DFT results

KSiO2H (Cmcm, no. 63)
functional: DFT-PBEsol
remark: doubtful
harmonic average of the effective mass of holes over crystal directions: 4.576 m_0

MgZn2SSe2 (Cmc21, no. 36)
functional: DFT-r2SCAN
harmonic average of the effective mass of holes over crystal directions: 0.467 m_0
highest Gamma-point phonon wavenumber of the calculated cell: 340.5 cm^-1

Al3InGa2As2P4 (C2, no. 5)
functional: DFT-r2SCAN
harmonic average of the effective mass of holes over crystal directions: 0.280 m_0
highest Gamma-point phonon wavenumber of the calculated cell: 435.4 cm^-1
ΔH_mix relative to In2GaAsP2 (I-4m2) and Al2GaAsP2 (I-4m2): 3.232 meV atom⁻¹

Li2GeSe2Te (Imm2)
functional: DFT-r2SCAN
harmonic average of the effective mass of holes over crystal directions: 0.500 m_0

Li3H3ICl2Br3 (Cm, no. 8)
functional: DFT (LDA)
remark: doubtful
harmonic average of the effective mass of holes over crystal directions: 0.461 m_0

Na2BaSiTe4 (I-42m, no. 121)
functional: BLYP
harmonic average of the effective mass of holes over crystal directions: 0.758 m_0

CaBiO2Cl (Cmcm)
functional: DFT-PBEsol
remark: doubtful
harmonic average of the effective mass of holes over crystal directions: 2.115 m_0

FrCs2ScF6 (I4/m)
functional: DFT-r2SCAN
harmonic average of the effective mass of holes over crystal directions: 4.903 m_0
highest Gamma-point phonon wavenumber of the calculated cell: 490.1 cm^-1

LiNaAg2I4 (I-42m, no. 121)
functional: optB88-vdW
harmonic average of the effective mass of holes over crystal directions: 0.718 m_0

CsScBiH (P3m1, no. 156)
functional: r2SCAN+D3(BJ)-ATM
remark: doubtful
harmonic average of the effective mass of holes over crystal directions: 2.209 m_0

Ga3Al3P4Sb2 (Pmm2, no. 25)
functional: TASK
harmonic average of the effective mass of holes over crystal directions: 0.271 m_0

Mg2Zn3O5 (Cm, no. 8)
functional: DFT-r2SCAN
remark: doubtful
harmonic average of the effective mass of holes over crystal directions: 0.855 m_0